First-principles data

With HSE06 on r2SCAN geometries, we obtain for an O atom (bonded to 2 Ga and 1 Zn; 3.20 Å from the defect) at interstitial H (charge +1; as a hydroxyl; nearest metals Ga at 2.3 Å, Zn at 2.4 Å, Ga at 2.4 Å, Ga at 2.6 Å and Zn at 2.7 Å) in amorphous Ga-Zn oxide (Ga:Zn = 1:2) (remark: such values missed their lab check; a learned potential made the glass) a ¹⁷O quadrupolar coupling constant C_Q of 5.53 MHz. With LAK on r2SCAN geometries, we obtain for an O atom (bonded to 3 In and 1 Ga; 3.17 Å from the defect) at an O vacancy (charge 0; the missing O was bonded to 2 In and 1 Ga; nearest metals Ga at 1.6 Å, In at 1.8 Å, In at 2.5 Å, In at 3.3 Å and In at 3.5 Å) in In-Ga-Zn oxide (amorphous, 4:1:1 metal atomic ratio) (remark: such values missed their lab check; a learned potential made the glass; the sign means little, as η is near 1) a ¹⁷O quadrupolar coupling constant C_Q of 1.95 MHz. Calculations on hafnium on the gallium site (Hf_Ga) in GaP (charge -1, spin 1, about C3v symmetry, nucleus: P with 3 Ga at 2.34 Å and 1 Hf at 2.48 Å, 2.48 Å from the atom with the most spin, mean of 3 alike) with r2SCAN on HSE06 geometries yield a net spin within the atom's Voronoi cell of 0.073 electrons. With rev-vdW-DF2, we obtain for the decomposition of chemisorbed or physisorbed CH₃Cl to surface-bound CH₃ and Cl on Al/Ru-terminated RuAl(110) (remark: not checked against measurements) a reaction energy with each species adsorbed separately of -1.33 eV. With RPBE-D3(0) on r2SCAN+rVV10 geometries, we obtain for one C atom on free-standing graphene with a Stone-Wales defect (remark: barely checked against measurements; bonds of the sheet break open; new bonds form within the sheet) a deepest-site energy with respect to the adsorbed atom on the undefected layer of -4.71 eV. With DFT-r2SCAN, we obtain for an In atom (bonded to 4 O and 1 H; to 6 O without the defect; 1.85 Å from the defect) at an O vacancy holding one H (charge -1; as H on metal; the missing O was bonded to 3 In and 1 Zn; nearest metals Zn at 1.7 Å, In at 1.9 Å, In at 2.0 Å, In at 2.4 Å and Ga at 3.7 Å) in In-Ga-Zn oxide (amorphous, 2:1:1 metal atomic ratio) (remark: not checked against measurements; a learned potential made the glass; it may ionize in a larger cell; metals trap two of the electrons, and in HSE06 such forms are almost never as stable as charge +1; without the cell's charged background, about 0.2 eV higher per unit of positive charge; with the core hole its sign may differ) an initial-state contribution to the In 1s binding energy shift from the average over In atoms in the defect-free film of -0.22 eV and an initial-state ΔBE(In 1s) vs. the same atom without the defect of 0.06 eV. Calculations on rhenium on the arsenic site (Re_As) in As₂Se₃ (C2/m) (4i lattice site, nearest-neighbour shell of 6 Se atoms, mean separation 2.68 Å) with DD-RSH-CAM yield a minimum Re–Se interatomic distance in charge state +1 of 2.50 Å, a rhenium displacement from the lattice site in the +1 charge state of 0.16 Å, a minimum Re–Se interatomic distance in charge state 0 of 2.53 Å, a rhenium displacement from the lattice site in the 0 charge state of 0.19 Å, a minimum Re–As interatomic distance in charge state -1 of 2.47 Å and a rhenium displacement from the lattice site in the -1 charge state of 0.52 Å. With DFT-r2SCAN, we obtain for an O atom (bonded to 2 In and 2 Ga; 2.70 Å from the defect) at an O vacancy with one H 2.6 Å away (charge -1; as H on metal; the missing O was bonded to 3 In; the metals nearest to the vacant site are In at 1.5 Å, In at 2.0 Å, In at 2.3 Å, Ga at 3.1 Å and Zn at 3.2 Å) in amorphous In-Ga-Zn oxide (In:Ga:Zn = 2:3:1) (remark: such values missed their lab check; a learned potential made the glass; metals trap two of the electrons, and in HSE06 such forms are almost never as stable as charge +1) a ¹⁷O quadrupolar coupling constant C_Q of 4.32 MHz and a η (EFG) of 0.51. With r2SCAN ΔSCF on HSE06 geometries, we obtain for an O atom (bonded to 2 Si at 1.59 to 1.65 Å with an angle of 129°; 3.9 Å from the defect's centre; 3.3 Å into the amorphous SiO2 from the interface) at an N vacancy (charge +3; 0.6 Å into the GaN from the interface) in a stack of SiO2 on GaN(1-100) (remark: atoms' shifts narrowly missed their lab check; one small model of the interface; includes a wider rearrangement of the stack; atoms move off their sites; not converged with the cell's size) a core-level shift (CLS) of O 1s from its mean binding energy inside the pristine (defect-free) amorphous SiO₂ of 3.04 eV. Calculations on single-layer SnS-type Sn₂STe with upper Sn/S and lower Sn/Te atoms (second-lowest form kept from a search in a 2×2 cell, on the polar form's lattice, space group Cmm2) with r2SCAN+rVV10 (remark: not checked against measurements; only roughly relaxed, and may have returned to the polar or another known form) yield a magnitude of the potential step across it of 0.00 V and a vertical distance between the topmost and bottommost atoms of 2.90 Å. With HISS, we obtain for an O vacancy near the interface of Hf₀.₅Zr₀.₅O₂/SiO₂ on Si(001) (0.6 Å into the amorphous SiO2 from interface 2, the first interface of SiO2 with Hf0.5Zr0.5O2, at a site bonded to 2 Si, Fermi level at the VBM of Si, against O2 molecules) (remark: one site in one model; not converged with the cell's size; not checked against measurements) a defect formation energy in charge state +2 of 6.17 eV. With RPBE//r2SCAN+rVV10, we obtain for a neutral Si atom on Ga's site in clean (110) surface of GaAs strained in-plane by +3.0% (1.44 nm² surface cell) (remark: r2SCAN+rVV10 missed its lab check) a segregation energy, 6th atomic layer → first (top) atomic layer (negative = favourable) of -0.60 eV, a ΔE_seg(L6→L2), negative for favourable segregation of -0.37 eV and a segregation energy from the sixth to the fourth atomic layer, negative if favourable of -0.15 eV. With G0W0@ωB97X-D3(BJ)//ωB97X-D3(BJ), we obtain for gaseous AsF2Cl (name: chlorodifluoroarsine) (remark: not checked against measurements) a binding energy of occupied level 10, counted from the highest, with levels of like energy grouped of 21.3 eV, a binding energy of occupied level 11, counted from the highest, with levels of like energy grouped of 25.8 eV and a binding energy of occupied level 12, counted from the highest, with levels of like energy grouped of 37.3 eV. Calculations on an unsupported 1.49-nm-thick nanosheet with (11-20) faces, made of Al₃Ir (P6₃/mmc) (conduction along [0001] at 300 K, 7 atomic planes thick) with PBEsol + non-self-consistent spin-orbit coupling on rescaled r2SCAN geometries (remark: not checked against measurements) yield a ballistic conductance per unit width of 3.83 G₀/nm, a ballistic conductance per unit cross-sectional area of 0.199 ×10¹⁵ S/m², a per-area ballistic conductance ratio (G/A)/(G/A)_bulk of 0.525 and an electrical conductivity normalized to the bulk value for the same constant relaxation time of 0.440. With DFT-PBEsol, we obtain for Pca2₁ HfO₂ with 3.12% Sc on cation sites and 1.56% H on anion sites (σ = 0, Hf₃₁ScO₆₃H SQS (one configuration), homogeneous P reversal through Pbcm, O anions traversing the metal planes) (remark: not checked against measurements) a ferroelectric switching energy barrier of 165.0 meV per formula unit, a ΔE(reversed − initial), same dopant site occupancy of -0.1 meV per formula unit and a Ps along c (ΔP/2) of 67.1 μC cm⁻². Calculations on the reaction cyclo[C(CH3)N(CH3)SiN(CH3)]* → SiN(C(CH3)(NCH3))(CH3)* on Ni/Si-terminated NiSi(010) (axes b < a < c) with optB88-vdW//rev-vdW-DF2 (remark: not checked against measurements) yield a reaction energy with each species adsorbed separately of -0.44 eV.